Calculated properties

formula & case & method & remark & result \\
\hline
substitutional S on the C site near the SiO$_2$/4H-SiC(11$\bar{2}$0) interface & 2.2 Å deep in the 4H-SiC, measured from interface 1 & r²SCAN & one site in one model; the same calculation in HSE06 missed its lab check & thermodynamic transition level ε(+1/0) relative to the 4H-SiC valence band maximum 1.10 eV \\
oxygen interstitial (O_i) in the vicinity of the Al$_2$O$_3$–4H-SiC(0001) interface & 0.4 Å into the amorphous Al2O3 from interface 2, the C face, (000-1), of 4H-SiC against Al2O3, bonded to 1 C + 2 Si at charge +2, bonded to 1 Al + 1 C at charge -2 & r²SCAN & one site in one model; a metastable level in HSE06; includes a wider rearrangement of the stack; involves a charge that breaks a bond of the interface's own; not converged with the cell's size; the same calculation in HSE06 missed its lab check & thermodynamic transition level ε(0/-1) relative to the 4H-SiC valence band maximum 0.73 eV; thermodynamic transition level ε(-1/-2) relative to the 4H-SiC valence band maximum 0.36 eV \\